Computed values

N adatom on Ir(111) already carrying 7.8 CH species/nm², 1.03 nm² cell by rev-vdW-DF2 => shortest N-Ir distance (adsorbate N, surface Ir) 1.94 Å